Formula, Case, Functional, Remark, Zn 2p core-level binding energy shift relative to the Zn average in the defect-free film [eV]
a-InGaZnO4 at a low density of 5.53 g/cm³, "Zn atom (neighbours O at 1.93, 1.96, 1.97 and 2.09 Å; nearest metal In at 3.00 Å; 2.29 Å from the defect) at interstitial H (charge +1; as a hydroxyl; nearest metals Zn at 2.3 Å, Ga at 2.4 Å, Zn at 2.8 Å, Zn at 2.9 Å and Zn at 3.1 Å)", r2SCAN ΔSCF, "not checked against measurements; a learned potential made the glass; without the cell's charged background, about 0.2 eV higher per unit of positive charge", 0.44
amorphous oxide of In and Zn in the atomic ratio 1:3, "Zn atom (neighbours O at 1.93, 1.98 and 2.00 Å; H at 1.69 Å; nearest metal Zn at 2.79 Å; 1.69 Å from the defect) at an O vacancy holding two H (charge +2; as one H on metal and a hydroxyl; the missing O was bonded to 1 In and 3 Zn; nearest metals Zn at 1.9 Å, Zn at 1.9 Å, In at 2.4 Å, Zn at 2.5 Å and Zn at 3.0 Å)", LAK ΔSCF on r2SCAN geometries, "not checked against measurements; a learned potential made the glass; without the cell's charged background, about 0.2 eV higher per unit of positive charge", 0.91
amorphous indium gallium zinc oxide with an atomic ratio of In:Ga:Zn = 2:2:1, "Zn atom (neighbours O at 1.95, 1.98, 2.02 and 2.10 Å; nearest metal Ga at 2.97 Å; 3.84 Å from the defect) at interstitial H (charge +1; as a hydroxyl; nearest metals Ga at 2.4 Å, In at 2.5 Å, Ga at 2.5 Å, Zn at 2.6 Å and Ga at 2.9 Å)", r2SCAN ΔSCF, "not checked against measurements; a learned potential made the glass; without the cell's charged background, about 0.2 eV higher per unit of positive charge", 0.68